Calculated properties

the gas-phase dissociation CoEt(CO)4 → CoEt(CO)3 + CO was studied in ωB97M-V//ωB97X-D3(BJ) (remark: not checked against measurements), where its bond dissociation energy at 0 K equals 0.85 eV.
the gas-phase dissociation NiH(iPr-amd) → Ni(iPr-amd) + H (iPr-amd: N,N'-diisopropylacetamidinato) was studied in PBE0-D3(BJ)//ωB97X-D3(BJ) (remark: not checked against measurements), where its bond dissociation energy at 0 K equals 2.58 eV.
Within r2SCAN-D4//ωB97X-D3(BJ), the gas-phase dissociation CrCp(NH2) → Cr(NH2) + Cp (remark: not checked against measurements) is found to have a bond dissociation energy at 0 K of 3.37 eV.
Within CCSD(T)//ωB97X-D3(BJ), the gas-phase dissociation HfCp(NH2)2 → Hf(NH2)2 + Cp (remark: not checked against measurements; the spin-orbit correction may lower a closed shell slightly too much) is found to have a bond dissociation energy at 0 K of 4.20 eV.
Within PBE0-D3(BJ)//ωB97X-D3(BJ), the gas-phase dissociation TeCl(OtBu) → Te(OtBu) + Cl (remark: not checked against measurements) is found to have a bond dissociation energy at 0 K of 2.77 eV.
the gas-phase dissociation BCpMe2 → BMe2 + Cp was studied in B2GP-PLYP-D3(BJ)//ωB97X-D3(BJ) (remark: not checked against measurements), where its bond dissociation energy at 0 K equals 3.65 eV.
Within B2GP-PLYP-D3(BJ)//ωB97X-D3(BJ), the gas-phase dissociation Ni(allyl)(hfac) → Ni(hfac) + allyl (hfac: hexafluoroacetylacetonato) (remark: not checked against measurements) is found to have a bond dissociation energy at 0 K of 2.41 eV.
the gas-phase dissociation MgCpCl → MgCp + Cl was studied in ωB97M-V//ωB97X-D3(BJ) (remark: not checked against measurements), where its bond dissociation energy at 0 K equals 4.98 eV.
cleavage of the NbCl4–F bond in gas-phase NbFCl4 was studied in CCSD(T)//ωB97X-D3(BJ) (remark: not checked against measurements; some of this molecule's thresholds have a large triples correction), where its bond dissociation energy at 0 K equals 4.55 eV.
the gas-phase dissociation PH(NEtMe)2 → P(NEtMe)2 + H was studied in ωB97M-V//ωB97X-D3(BJ) (remark: not checked against measurements), where its bond dissociation energy at 0 K equals 3.24 eV.
Within ωB97M-V//ωB97X-D3(BJ), the gas-phase dissociation BCl2(hmds) → BCl(hmds) + Cl (hmds: bis(trimethylsilyl)amido) (remark: not checked against measurements) is found to have a bond dissociation energy at 0 K of 5.06 eV.
cleavage of the HfCl2(OAc)–Cl bond in gas-phase HfCl3(OAc) was studied in CCSD(T)//ωB97X-D3(BJ) (remark: not checked against measurements), where its bond dissociation energy at 0 K equals 5.21 eV.
Within B2GP-PLYP-D3(BJ)//ωB97X-D3(BJ), the gas-phase dissociation CrCp(OH) → Cr(OH) + Cp (remark: not checked against measurements) is found to have a bond dissociation energy at 0 K of 3.39 eV.
the gas-phase dissociation MoO2Cl2(AsH3) → MoOCl2(AsH3) + O was studied in CCSD(T)//ωB97X-D3(BJ) (remark: not checked against measurements; some of this molecule's thresholds have a large triples correction; a ground state's spin is unsure), where its bond dissociation energy at 0 K equals 5.70 eV.
the gas-phase dissociation Fe(CO)3(thf) → Fe(CO)2(thf) + CO (thf: tetrahydrofuran) was studied in B2GP-PLYP-D3(BJ)//ωB97X-D3(BJ) (remark: not checked against measurements; spin-contaminated), where its bond dissociation energy at 0 K equals 1.83 eV.
Within CCSD(T)//ωB97X-D3(BJ), the gas-phase dissociation YCl2(NMe2) → YCl(NMe2) + Cl (remark: not checked against measurements) is found to have a bond dissociation energy at 0 K of 5.39 eV.